Nb3B4 (Immm), (100) surface, 7.8 Å film by r²SCAN → work function Φ 4.0 eV [measured: Nb3B4 (Immm): work function 3.89 eV (298 K)]
ordered Ta₁.₅Nb₀.₅CN (11-20) surface (P-6m2), 4.5 Å thick film by HSE06 → work function Φ 4.0 eV
Fe₂YBSi (100) surface (I4mm), 7.4 Å thick film by LDA → work function Φ 3.6 eV
Cr₅V (010) surface (Cmmm), 12.0 Å thick film by LDA → work function Φ 4.4 eV
Zn₂Pt₃, (0001)-oriented film, ~11 Å thick ({111} of the parent cubic lattice), outermost Pt replaced by Ir by LDA → work function Φ 6.2 eV
AuPt₂Sr₆ (11-20) surface (P-31m), 3.7 Å thick film by HISS → work function Φ 2.6 eV
Ni₄Co₄Fe (001) surface (I4/mmm), 3.5 Å thick film by r²SCAN → work function Φ 4.6 eV
ScLa₂Te₂S₂ (100) surface (I4/mmm), 11.9 Å thick film by PBEsol → work function Φ 3.2 eV
CaMg4Pd2 (P42/mnm), (001) surface, 8.8 Å film by r²SCAN → work function Φ 3.7 eV
Ag₃Pt (311) surface (Pm-3m), 7.3 Å thick film by PBEsol → work function Φ 4.8 eV
Sn₄AuPt₂ (10-11) surface (R-3m), 11.3 Å thick film by PBEsol → work function Φ 4.4 eV
La₅Mg₆Sr (100) surface (Immm), 8.3 Å thick film by r²SCAN → work function Φ 3.1 eV
Cr2ZnC (R-3m), (11-20) surface, 8.4 Å film by r²SCAN → work function Φ 4.1 eV
Ru4NiAl5 (P4/mmm), (110) surface, 8.4 Å film by BEEF-vdW → work function Φ 5.0 eV
Ni₈Co₄Fe (100) surface (C2/m), 11.6 Å thick film by HISS (remark: doubtful: the run may have ended in a false, metastable or unconverged electronic or spin state) → work function Φ 3.9 eV
FeRuLaSi₂ (100) surface (I-4m2), 6.2 Å thick film by vdW-DF-cx → work function Φ 4.0 eV
Au₂ScMg (110) surface (Fm-3m), 7.0 Å thick film by HSE12s → work function Φ 3.8 eV
InTi₄SiC₂ (11-20) surface (P-6m2), 4.6 Å thick film by r2SCAN+SOC → work function Φ 3.6 eV
GaInZn (001) surface (C2/m), 11.9 Å thick film by HSE03+SOC → work function Φ 4.1 eV
Mg4PdAu2 (R-3m), (0001) surface, 21.9 Å film by LDA → work function Φ 3.6 eV
SnAgPd₄ (100) surface (C2/m), 4.2 Å thick film by r2SCAN+D3(BJ) → work function Φ 4.5 eV
Sc2Ir6B (Fm-3m), (111) surface, 4.6 Å film by r2SCAN+SOC → work function Φ 4.8 eV
ZnRh₂Y₂ (010) surface (C2/c), 10.6 Å thick film by r²SCAN → work function Φ 3.3 eV
Heusler YAu2In (Fm-3m), (110) surface, 4.9 Å film by v2-sregTM → work function Φ 4.0 eV
AgNi₄S₈ (001) surface (F-43m), 14.4 Å thick film by PBEsol → work function Φ 5.5 eV
GaNiTa, (110)-oriented film, roughly 12 angstroms thick by HISS+SOC → work function Φ 4.4 eV
Hf4ZrC5 (I4/mmm), (110) surface, 9.2 Å film by r2SCAN+SOC → work function Φ 4.0 eV
nickel monosilicide (NiSi), (001)-oriented film, thickness of about 11 Å, with substitution of the outermost Ni by Pt by PBEsol → work function Φ 4.7 eV
Y2AuCuSi2 (P-6m2), (11-20) surface, 8.3 Å film by r2SCAN+SOC → work function Φ 3.9 eV
AgRhMg₆ (100) surface (I4/mmm), 6.8 Å thick film by r²SCAN → work function Φ 3.9 eV
NbZr₄C₄ (001) surface (I4/m), 4.7 Å thick film by HSE06 → work function Φ 3.3 eV
YRhSb (F-43m), (110) surface, 11.4 Å film by PBEsol → work function Φ 3.6 eV